CN2NdO2Tb (P3m1); r²SCAN; formation energy from the elements -2.33 eV atom⁻¹
C2N2OY6 (C2/m); r²SCAN; formation energy from the elements -1.51 eV atom⁻¹
Mg2Rh5GeB2 (P4/mbm); r²SCAN; formation energy from the elements -0.68 eV atom⁻¹
In3Y2Zr (P4/mmm); r²SCAN; formation energy from the elements -0.52 eV atom⁻¹
C15H11F2NO (P-1); r2SCAN+rVV10; formation energy from the elements -0.21 eV atom⁻¹
Br6NpU (C2/m); r2SCAN+rVV10; formation energy from the elements -1.76 eV atom⁻¹
Co2LaZn5 (Immm); r²SCAN; formation energy from the elements -0.10 eV atom⁻¹
Ce2FePt3Si4 (P-4m2); r²SCAN; formation energy from the elements -1.03 eV atom⁻¹
K3NaCo2Cl8 (P-3m1); r2SCAN+U+rVV10; formation energy from the elements -1.68 eV atom⁻¹
La3Rh8Sn (R3m); r²SCAN; formation energy from the elements -0.58 eV atom⁻¹
Al3Nb2Rh (P63/mmc); r²SCAN; formation energy from the elements -0.68 eV atom⁻¹
ordered SrTe0.25Se0.75 (P2/c); r2SCAN+rVV10; formation energy from the elements -2.28 eV atom⁻¹
Bi2O6SnSr (R3); r²SCAN; formation energy from the elements -1.80 eV atom⁻¹
Br4I2PaTl2 (C2/m); r2SCAN+rVV10; formation energy from the elements -1.25 eV atom⁻¹
Co4Rh5 (I4/mmm); r²SCAN; formation energy from the elements 0.05 eV atom⁻¹
La4RuIn2 (P21/m); r²SCAN; formation energy from the elements -0.47 eV atom⁻¹